First-principles data

Task: estimate the r2SCAN+rVV10 result for the reaction N-H* + Hf(OtBu)4 → N-Hf(OtBu)3* + tBuOH (Hf(OtBu)4 = tetrakis(tert-butoxo)hafnium) on NH-covered TiN(111) with one group on every site that the next nitrogen layer would occupy (1.47 nm² periodic slab model) (remark: the saddle covers only part of the step).
Answer: H–O separation at the saddle point for the bond that forms 2.03 Å, Hf–N separation at the saddle point for the bond that forms 3.07 Å, N–H separation at the saddle point for the bond that breaks 1.02 Å, Hf–O separation at the saddle point for the bond that breaks 2.02 Å, lower bound on the imaginary frequency of the transition state 46 cm⁻¹ and zero-point energy correction to the transition-state energy relative to the separated reactants 0.08 eV

Q: What does r2SCAN+rVV10 give for the reaction CoCp(CO)2 → C7H4CoO2* + H* (by C-H scission; CoCp(CO)2 = dicarbonyl(cyclopentadienyl)cobalt) on bare Co(0001) slab (0.84 nm² periodic slab model) (remark: not checked against measurements; other bonds change too)?
A: The E(adsorbed products) − E(separated reactants), with the surface annealed is -2.42 eV.

Task: estimate the rev-vdW-DF2//r2SCAN+rVV10 result for the reaction [C5H14NSi]* + TiBr4 → Br* + [C5H14NSi]TiBr3* at a full inhibitor layer of (dimethylamino)trimethylsilane (bound by SiMe3(NMe2) → SiC5H14N* + ½ H2; 1.9 per nm²) on bare Ru(0001) slab (1.57 nm² periodic slab model) (remark: not checked against measurements).
Answer: ΔE, separated reactants → adsorbed products -0.64 eV

Q: What does optB88-vdW//r2SCAN+rVV10 give for H2 adsorbed on amorphous Ta2O5 (4.7 OH per nm²) after chemisorption of molybdenocene dihydride (MoCp2H2) as O-MoH(C5H5)2* at O-H* sites with release of H2 (1.27 nm² periodic slab model) (remark: not checked against measurements; one patch of a glass that a learned potential made; the precursor's own reaction is doubtful; the slab has a lower form)?
A: The molecular adsorption energy (negative if bound) is -0.09 eV.